Computed values

crystal  space group  case  method  remark  γ_surf [J m⁻²]  expt.
(001) Ni surface  Fm-3m, no. 225  5.3 Å thick film  vdW-DF-cx  doubtful: it includes the strain energy of another functional's geometry  2.7  Ni (Fm-3m): mean surface energy = 2.28 J/m² (crystal-vapor)
(110) RhPd surface  P4/mmm, no. 123  7.7 Å thick film  PBEsol  -  2.3  -